{"formula": "heteromorphite (Pb7Sb8S19)", "xc": "r2SCAN+rVV10", "occupation n_3p per S atom": 4.6, "band center ε_3p − E_VBM of occupied S states [eV]": -2.49}
{"formula": "tetragonal Mn4CoRu3", "sg": "P4/mmm", "xc": "r²SCAN", "occupation n_3d per Mn atom": 5.6, "centroid of the occupied Mn 3d PDOS (EF = 0) [eV]": -2.59, "occupation n_3d per Co atom": 7.9, "centroid of the occupied Co 3d PDOS (EF = 0) [eV]": -1.88, "occupation n_4d per Ru atom": 7.4, "centroid of the occupied Ru 4d PDOS (EF = 0) [eV]": -2.74}
{"formula": "rhombohedral Ba3ZnPtO6", "sg": "R-3c", "xc": "r²SCAN", "occupation n_2p per O atom": 5.2, "band center ε_2p − E_VBM of occupied O states [eV]": -2.54}
{"formula": "orthorhombic CsRbPdF4", "sg": "Pmmm", "xc": "r²SCAN", "occupation n_2p per F atom": 5.7, "band center ε_2p − E_VBM of occupied F states [eV]": -3.68}
{"formula": "BiAlO3", "sg": "Pnma", "xc": "r²SCAN", "occupation n_6s per Bi atom": 1.8, "band center ε_6s − E_VBM of occupied Bi states [eV]": -8.47, "occupation n_6p per Bi atom": 1.2, "band center ε_6p − E_VBM of occupied Bi states [eV]": -4.21, "occupation n_3p per Al atom": 0.7, "band center ε_3p − E_VBM of occupied Al states [eV]": -5.01}
{"formula": "cubic ZrCoIrGa", "sg": "F-43m", "xc": "r²SCAN", "occupation n_4d per Zr atom": 3.1, "centroid of the occupied Zr 4d PDOS (EF = 0) [eV]": -3.07, "occupation n_3d per Co atom": 7.8, "centroid of the occupied Co 3d PDOS (EF = 0) [eV]": -2.15, "occupation n_5d per Ir atom": 8.0, "centroid of the occupied Ir 5d PDOS (EF = 0) [eV]": -3.18}
{"formula": "La2CoGe3", "sg": "P6/mmm", "xc": "r²SCAN", "occupation n_4s per Ge atom": 1.3, "centroid of the occupied Ge 4s PDOS (EF = 0) [eV]": -8.85, "occupation n_4p per Ge atom": 2.9, "centroid of the occupied Ge 4p PDOS (EF = 0) [eV]": -2.89}
{"formula": "monoclinic ordered NaAlSe1.5S0.5", "sg": "C2", "xc": "r2SCAN+rVV10", "occupation n_3p per Al atom": 1.7, "occupation n_4p per Se atom": 4.8, "band center ε_4p − E_VBM of occupied Se states [eV]": -1.48, "occupation n_3p per S atom": 4.9, "band center ε_3p − E_VBM of occupied S states [eV]": -1.94}
{"formula": "hexagonal Ti5Sb3Se", "sg": "P63/mcm", "xc": "r²SCAN", "occupation n_4p per Se atom": 4.5, "centroid of the occupied Se 4p PDOS (EF = 0) [eV]": -5.56}
{"formula": "Ba2HfSeS3", "sg": "Immm", "xc": "r2SCAN+rVV10", "occupation n_5p per Ba atom": 6.0, "band center ε_5p − E_VBM of occupied Ba states [eV]": -12.37, "occupation n_5d per Hf atom": 2.8, "occupation n_4p per Se atom": 4.9, "band center ε_4p − E_VBM of occupied Se states [eV]": -2.30, "occupation n_3p per S atom": 5.1}
{"formula": "orthorhombic NaEuAsS4", "sg": "Ama2", "xc": "r²SCAN", "occupation n_3p per S atom": 4.6, "band center ε_3p − E_VBM of occupied S states [eV]": -3.73}
{"formula": "B2 YAg", "xc": "r²SCAN", "occupation n_4d per Y atom": 2.1, "centroid of the occupied Y 4d PDOS (EF = 0) [eV]": -1.90, "occupation n_4d per Ag atom": 9.7, "centroid of the occupied Ag 4d PDOS (EF = 0) [eV]": -5.22}
{"formula": "Ba4AgAu3", "sg": "Pmm2", "xc": "r²SCAN", "occupation n_5p per Ba atom": 6.0, "centroid of the occupied Ba 5p PDOS (EF = 0) [eV]": -14.35, "occupation n_4d per Ag atom": 9.9, "centroid of the occupied Ag 4d PDOS (EF = 0) [eV]": -5.07, "occupation n_5d per Au atom": 9.8, "centroid of the occupied Au 5d PDOS (EF = 0) [eV]": -4.60}
{"formula": "triclinic SrZnCr(PO4)2", "sg": "P-1", "xc": "r2SCAN+U", "occupation n_3d per Zn atom": 9.9, "band center ε_3d − E_VBM of occupied Zn states [eV]": -6.84, "occupation n_3d per Cr atom": 4.4, "band center ε_3d − E_VBM of occupied Cr states [eV]": -1.76, "occupation n_3p per P atom": 1.0, "band center ε_3p − E_VBM of occupied P states [eV]": -7.54}
{"formula": "tetragonal Ca4AgIn3", "sg": "P4/mmm", "xc": "r²SCAN", "occupation n_4d per Ag atom": 9.9, "centroid of the occupied Ag 4d PDOS (EF = 0) [eV]": -4.77, "occupation n_5s per In atom": 1.6, "centroid of the occupied In 5s PDOS (EF = 0) [eV]": -5.26, "occupation n_5p per In atom": 2.8, "centroid of the occupied In 5p PDOS (EF = 0) [eV]": -1.55}
{"formula": "La2Rh4PdSn3", "sg": "P-4m2", "xc": "r²SCAN", "occupation n_4d per Pd atom": 9.3, "centroid of the occupied Pd 4d PDOS (EF = 0) [eV]": -2.84, "occupation n_5s per Sn atom": 1.3, "centroid of the occupied Sn 5s PDOS (EF = 0) [eV]": -7.89, "occupation n_5p per Sn atom": 2.6, "centroid of the occupied Sn 5p PDOS (EF = 0) [eV]": -3.05}
{"formula": "cubic Sr3Rh4As4", "sg": "I-43m", "xc": "r²SCAN", "occupation n_4d per Rh atom": 8.5, "centroid of the occupied Rh 4d PDOS (EF = 0) [eV]": -2.87, "occupation n_4s per As atom": 1.6, "centroid of the occupied As 4s PDOS (EF = 0) [eV]": -11.88, "occupation n_4p per As atom": 3.9, "centroid of the occupied As 4p PDOS (EF = 0) [eV]": -4.04}
{"formula": "tetragonal MgCrSn4", "sg": "I4/mcm", "xc": "r²SCAN", "occupation n_3d per Cr atom": 5.1, "centroid of the occupied Cr 3d PDOS (EF = 0) [eV]": -2.07, "occupation n_5s per Sn atom": 1.6, "centroid of the occupied Sn 5s PDOS (EF = 0) [eV]": -7.03, "occupation n_5p per Sn atom": 2.7, "centroid of the occupied Sn 5p PDOS (EF = 0) [eV]": -3.05}
{"formula": "orthorhombic Cs2AgAlAs2", "sg": "Ibam", "xc": "r2SCAN+rVV10", "occupation n_5p per Cs atom": 5.9, "band center ε_5p − E_VBM of occupied Cs states [eV]": -9.75, "occupation n_4d per Ag atom": 9.9, "band center ε_4d − E_VBM of occupied Ag states [eV]": -4.02, "occupation n_3p per Al atom": 1.9, "occupation n_4s per As atom": 1.6}
{"formula": "triclinic C11H11ClN2Sn", "sg": "P-1", "xc": "r2SCAN+rVV10", "occupation n_2p per N atom": 3.5, "band center ε_2p − E_VBM of occupied N states [eV]": -5.28, "occupation n_1s per H atom": 0.7, "band center ε_1s − E_VBM of occupied H states [eV]": -5.96, "occupation n_5s per Sn atom": 1.7, "band center ε_5s − E_VBM of occupied Sn states [eV]": -4.78}
{"formula": "tetragonal Ba2Au3InGe4", "sg": "P-4m2", "xc": "r²SCAN", "occupation n_5p per Ba atom": 6.0, "centroid of the occupied Ba 5p PDOS (EF = 0) [eV]": -13.56, "occupation n_5d per Au atom": 9.6, "centroid of the occupied Au 5d PDOS (EF = 0) [eV]": -4.94, "occupation n_5s per In atom": 1.2, "centroid of the occupied In 5s PDOS (EF = 0) [eV]": -5.94}
{"formula": "tetragonal C16H8O10Sc2", "sg": "I4122", "xc": "r2SCAN+rVV10", "occupation n_3d per Sc atom": 1.1, "band center ε_3d − E_VBM of occupied Sc states [eV]": -3.53, "occupation n_1s per H atom": 0.6, "band center ε_1s − E_VBM of occupied H states [eV]": -5.35, "occupation n_2p per C atom": 2.6, "band center ε_2p − E_VBM of occupied C states [eV]": -4.64}
{"formula": "triclinic Mn2Al3", "sg": "P-1", "xc": "r²SCAN", "occupation n_3d per Mn atom": 5.8, "centroid of the occupied Mn 3d PDOS (EF = 0) [eV]": -2.55, "occupation n_3p per Al atom": 2.4, "centroid of the occupied Al 3p PDOS (EF = 0) [eV]": -3.97}
{"formula": "monoclinic Zn11InGa", "sg": "C2/m", "xc": "r²SCAN", "occupation n_3d per Zn atom": 10, "centroid of the occupied Zn 3d PDOS (EF = 0) [eV]": -7.91, "occupation n_5s per In atom": 1.7, "centroid of the occupied In 5s PDOS (EF = 0) [eV]": -4.99, "occupation n_5p per In atom": 2.7, "centroid of the occupied In 5p PDOS (EF = 0) [eV]": -3.73}